The (11-20) surface of ScAgS2 (R3m) (7.4 Å film) was studied in RPBE, where its EA equals 3.80 eV.
Within DFT-HSE06, a (112̄0) slab of Ga₃As₂Sb (P3m1, #156) (8.2 Å thick film) is found to have an EA of 3.75 eV.
A (110) slab of GaSb (17.1 Å thick film) was studied in DFT-PBEsol, where its EA equals 4.01 eV. As measured, it has an electron affinity of 4.06 eV (single crystal, (110) face, photoelectric threshold minus gap).
A sheet of BP (P6̄m2, #187) (layer number N = 1) was studied in DFT-r2SCAN, where its EA equals 4.16 eV.
A (010) slab of ordered Ga₀.₅Al₀.₅As (Cm, #8) (10.0 Å thick film) was studied in DFT-PBEsol, where its EA equals 3.99 eV.
Within DFT-HSE06, a sheet of InSb₃Se₂Te₄ (Pm, #6) (2-layer stack) (remark: doubtful) is found to have an EA of 4.39 eV.
Within optB88-vdW, a (112̄0) slab of ordered PbS₀.₅Se₀.₅ (P3m1, #156) (4.2 Å thick film) is found to have an EA of 3.56 eV.
Within r²SCAN+rVV10, a (11-20) film of MgSe (film thickness ~8 Å) is found to have an EA of 3.13 eV.
Within RPBE, a (110) slab of antifluorite Li₂S (Fm3̄m, #225) (10.1 Å thick film) is found to have an EA of 1.23 eV.
A (112̄0) slab of Al₂NP (P3m1, #156) (3.5 Å thick film) was studied in DFT-PBE, where its EA equals 3.06 eV.
Within DFT-PBE, a sheet of tolbachite (CuCl₂) (2-layer stack) is found to have an EA of 6.45 eV.
Within DFT-HSE06, a sheet of InGaS2 (remark: doubtful) is found to have an EA of 4.04 eV.
Within HSE06@PBE, a (112̄0) slab of ordered Ga₀.₅Al₀.₅N (P3m1, #156) (6.3 Å thick film) is found to have an EA of 3.20 eV.
Within DFT-HSE06, a (110) slab of galena (PbS) (Fm3̄m, #225) (8.3 Å thick film) is found to have an EA of 3.07 eV. When PbS (Fm-3m) is measured, the electron affinity is 4.6 eV (300 K).
A (112̄0) slab of ordered ZnS₀.₅Te₀.₅ (P3m1, #156) (6.1 Å thick film) was studied in revPBE, where its EA equals 3.14 eV.
Within HSE06@PBE, a sheet of 2H-SnS₂ (P3̄m1, #164) (2-layer stack) is found to have an EA of 4.97 eV. Experimentally, SnS2 (P-3m1) has an electron affinity of 4.24 eV.
Within DFT-PBE, a (110) slab of thortveitite-type Cd₂As₂O₇ (5.5 Å thick film) is found to have an EA of 5.31 eV.
Within PBE+D3(BJ), a (010) slab of SnGeSiN₄ (P2₁/m, #11) (4.7 Å thick film) is found to have an EA of 5.62 eV.
A (112̄0) slab of Zn₂AsBr (R3m, #160) (4.1 Å thick film) was studied in DFT-HSE06, where its EA equals 2.90 eV.
A (010) slab of YSc₃InN₅ (Imm2, #44) (4.6 Å thick film) was studied in optB88-vdW, where its EA equals 2.83 eV.
The (100) surface of PbSnSe2 (P4/nmm) (4.3 Å film) was studied in DFT-r2SCAN, where its EA equals 3.39 eV.
The (11-20) surface of GaAlAsSb (P3m1) (4.2 Å film) was studied in DFT-PBE, where its EA equals 3.76 eV.
Within HSE06@PBE, a (112̄0) slab of KAsF₆ (R3̄, #148) (11.1 Å thick film) is found to have an EA of 3.41 eV.
Within HSE06@PBE, the (001) surface of moganite (SiO2) (C2/c) (3.4 Å film) is found to have an EA of 3.13 eV. Measurements on SiO2 (amorphous) find an electron affinity of 0.9 eV (300 K, approximate).
A sheet of In3GaTe4 (Pm) (2 layers) was studied in r²SCAN+rVV10 (remark: doubtful), where its EA equals 4.14 eV.
A (100) slab of ordered Hf₀.₅Zr₀.₅O₂ (I4̄m2, #119) (4.0 Å thick film) was studied in DFT-PBE, where its EA equals 2.96 eV.
Within r²SCAN+D4, a sheet of BiSbSeTe₂ (R3m, #160) (layer number N = 1) (remark: doubtful) is found to have an EA of 4.07 eV.
Within r²SCAN+D3(BJ), a sheet of ordered W₀.₅Mo₀.₅SSe (Cm, #8) (layer number N = 1) is found to have an EA of 4.05 eV.
Within DFT (LDA), a neutral Va(Se) center (site 2 of 3) in a sheet of ordered GeS₀.₂₅Se₀.₇₅ (32 atoms per supercell) is found to have an EA of 3.84 eV.
Within DFT-PBE, a (010) slab of MgGeP₂ (Pna2₁, #33) (4.1 Å thick film) is found to have an EA of 4.14 eV.
Within rev-vdW-DF2, a (101̄0) slab of wurtzite AlAs (10.4 Å thick film) is found to have an EA of 3.89 eV. In experiments on AlAs (F-43m), the electron affinity is 3.5 eV (300 K).
A (110) slab of thortveitite (Sc₂Si₂O₇) (C2/m, #12) (15.2 Å thick film) was studied in DFT-PBE, where its EA equals 3.25 eV.